Simulation summary

We ran hybrid DFT (HSE06) on the (010) Pt1 Sr2 Zn1 surface (No. 38) (d_slab = 8.9 Å) and found that its computed Eg is 0.00 eV.
When a (010)-oriented slab of Cd2 Hg1 Te3 (approximately 14 Å thick, {110} in cubic notation) is calculated with TASK, the computed minimum direct band gap is 1.647 eV.
We ran DFT (PBEsol) on the (112̄0) In5 S1 Se2 Te2 surface (No. 160) (d_slab = 6.2 Å) and found that its work function Φ is 4.55 eV.
When a neutral Re vacancy in a sheet of ZrReS4 (36-atom cell, from the pure elements) is calculated with r2SCAN+SOC (remark: doubtful: it includes the strain energy of another functional's geometry), the E_form is 3.37 eV.
When Ag1 Au5 Hg1 In1 Mg4 (No. 10) is calculated with GAM, the cell volume per atom is 19.6 Å3/atom.
When F6 Hf1 V1 (No. 225) is calculated with mTASK, the max. atomic spin moment ms is 2.839 Bohr magnetons.
We ran PET-MAD-S 1.6 (machine-learned potential) on arsenic replacing sulfur (4-fold site) in Ag1 B1 S2 (No. 161) (on 1 of 12 sublattice sites) and found that its substitutional energy is 1.90 eV.
We ran DFT (PBEsol) on Al1 Hf2 Pt2 Sb1 (No. 122) and found that its modulus of rigidity (Hill average) is 68.21 GPa, its Young's modulus E in the Hill approximation is 178.0 GPa, its C11 is 227.3 GPa, its C12 is 116.0 GPa and its C13 is 113.8 GPa.